B₂Sc₃N₅ (R3m) by DFT (PBEsol) => hole effective mass m_h* harmonically averaged over directions 4.866 m0
Fe₄As₃PTe₄ (P1) by DFT (PBEsol) (remark: doubtful) => hole effective mass m_h* harmonically averaged over directions 1.171 m0
Cu2CdSiSe2Te2 (C2) by DFT (PBEsol) => hole effective mass m_h* harmonically averaged over directions 0.131 m0, G_H 24.14 GPa, Hill-averaged Young's modulus 64.13 GPa, ν_H 0.329, isotropic aggregate V_P 4.046 km s⁻¹
CaS₃ (Aea2) by DFT (PBEsol) => hole effective mass m_h* harmonically averaged over directions 0.607 m0
Zn₂SnSe₂S₂ (C2) by DFT (PBEsol) => hole effective mass m_h* harmonically averaged over directions 0.304 m0, G_H 22.46 GPa, Hill-averaged Young's modulus 56.13 GPa, largest normal-mode wavenumber at the simulation cell's Brillouin-zone center 325.1 1/cm, mixing energy relative to Zn₂SnSe₄ and Zn₂SnS₄ in the I-42m structure 3.202 meV/atom, ν_H 0.250
CsAcTeSe (R3m) by AM05 => hole effective mass m_h* harmonically averaged over directions 0.682 m0
Na₂HgSiS₄ (I-42m) by r2SCAN meta-GGA => hole effective mass m_h* harmonically averaged over directions 1.334 m0
Ca₂GeSiN₄ (I-4) by r²SCAN+D3(BJ) => hole effective mass m_h* harmonically averaged over directions 1.053 m0
K₂PdCl₄ (P4/mmm) by DFT (PBEsol) (remark: doubtful) => hole effective mass m_h* harmonically averaged over directions 2.564 m0
Be₂Mg₂Se₃Te (R3m) by r2SCAN meta-GGA => hole effective mass m_h* harmonically averaged over directions 0.432 m0
AlIn₃S₈ (Cm) by DFT-LDA => hole effective mass m_h* harmonically averaged over directions 0.758 m0
Na₂ThAs₂ (P-3m1) by r²SCAN+SOC (remark: doubtful) => hole effective mass m_h* harmonically averaged over directions 0.492 m0